formula	space group	case	theory	result
CaLaPTe	R3m	-	PBEsol	E_f -1.55 eV/atom
LuAs2O4Cl	P4/mmm	keeping the LuSb2O4Cl lattice	PBEsol	computed band-gap energy 0.48 eV